DFT results

| compound | system | functional | remark | ⁷¹Ga C_Q [MHz] |
|---|---|---|---|---|
| amorphous oxide of Ga and Zn in the atomic ratio 2:1 | Ga atom (bonded to 4 O; 3.50 Å from the defect) at an O vacancy (charge 0; the missing O was bonded to 2 Ga and 2 Zn; nearest metals Ga at 1.6 Å, Ga at 1.8 Å, Zn at 2.5 Å, Zn at 2.6 Å and Zn at 2.8 Å) | LAK on r²SCAN geometries | such values missed their lab check; a learned potential made the glass | 14.9 |
| amorphous indium gallium zinc oxide with an atomic ratio of In:Ga:Zn = 1:4:1 | Ga atom (bonded to 4 O; to 5 O without the defect; 2.92 Å from the defect) at an O vacancy holding two H (charge +2; as one H on metal and a hydroxyl; the missing O was bonded to 1 In, 1 Ga and 1 Zn; nearest metals Ga at 2.0 Å, In at 2.2 Å, Zn at 2.2 Å, Ga at 3.2 Å and Ga at 3.8 Å) | HSE06 on r²SCAN geometries | such values missed their lab check; a learned potential made the glass | 34.7 |